Computed values

| compound | space group | functional | result |
|---|---|---|---|
| BaPdBi2 | P4/nmm | r2SCAN+rVV10 | volume per atom 31 A^3/atom |
| rhombohedral Sc2HgC | R-3m | GGA-PBEsol | mass density 7.19 g cm⁻³; density of states at the Fermi level 1.04 per eV per atom |
| monoclinic Sn(SeO3)2 | P21/c | r²SCAN | enthalpy of formation -1.1 eV/atom |
| rhombohedral AgMgAlO3 | R3m | r²SCAN | enthalpy of formation -2.3 eV/atom |
| triclinic Th3Si(P2O7)4 | P1 | r²SCAN | theoretical lowest direct bandgap 5.61 eV |
| In2Ga4O9 | C2/m | r²SCAN | theoretical lowest direct bandgap 2.49 eV |
| Ca2SnS4 | Ama2 | r²SCAN | r2SCAN-calculated ε_inf 5.24 |
| orthorhombic Rb2Cu2TiSe4 | C222 | HSE06 with spin-orbit coupling | difference between the direct and fundamental band gaps (HSE06+SOC) 0.29 eV; HSE06 energy gap without minus with spin-orbit interaction 0.00 eV |